Simulation summary

Compound & Case & Method & Remark & Log10 of the net rate per site in s⁻¹, ignoring competing reactions (150 °C) \\
\hline
a-HfO$_2$ (6.7 OH/nm²) & reaction O-H* + HfI4 → O-HfI3* + HI at a full inhibitor layer of (dimethylamino)trimethylsilane (bound by SiMe3(NMe2) + H* → SiC3H9* + C2H7N; 2.5 per nm²), less one molecule per cell,, 1.19 nm² cell, gas at 10 Pa & transition-state theory on r²SCAN+rVV10 & not checked against measurements; a higher saddle may lie on the way; a lower path may exist; from a constrained structure, not a true saddle; one patch of a glass that a learned potential made; the rate leaves out the wait in a deeper state, so may be far too fast; the top may be a constrained point on the way into the layer; with estimated vibrations & 0.9 \\